Computed values

r2SCAN run on AgZn3Al4 [C2/m] finished: incompressibility = 91 GPa